MACE-MPA-0 (machine-learned potential) run on ZrNiSi3 (Cmmm, #65), at a pressure of 3 GPa finished: volume = 15 Å³/atom
PBEsol run on La3SnN2 (I4/mmm, #139) finished: volume = 24 Å³/atom
HSE06 run on NaHoS2 (R-3m, #166) (remark: not the ground state) finished: net magnetic moment = 1.0 μB/atom
MACE-MPA-0 (machine-learned potential) run on Pb3Cd2Se2Te3 (Immm, #71) finished: lowest optical phonon at the zone centre (negative if imaginary) = -80.06 cm⁻¹
SevenNet-0 (machine-learned potential) run on Ir4Rh5Ni (P4/mmm, #123) finished: volume = 14 Å³/atom
vdW-DF3-opt1 run on In4Ga2AlAs7 (C2, #5) finished: volume = 26 Å³/atom
SOGGA run on AuBiAs (P213, #198) finished: theoretical band gap = 0.0 eV
DD-r2SCANH run on Ti3Si2GeN8 (Cm, #8), at a pressure of 10 GPa finished: theoretical smallest direct gap = 2.301 eV